HSE06 hybrid DFT gives Nb-site Hf in Nb-W-Mo compound NbW$_4$Mo in Amm2 (1 in 6) a density of states within about 0.4 eV of the Fermi level of 0.334 states/eV per atom.
HISS predicts that the Yb-Hg compound YbHg in Pm$\bar{3}$m has a computed band gap of 0.00 eV.
r2SCAN meta-GGA gives NaAlI4 in I-4 a hole mass (harmonic mean over directions) of 2.132 m_e.
HSE06 hybrid DFT gives manganese sulfide (MnS$_2$) in P6$_3$mc a largest spin moment on one atom of 3.370 μB. As measured, MnS2 (Pa-3) has an ordered moment of 5 μB (for Mn, 4.2 K).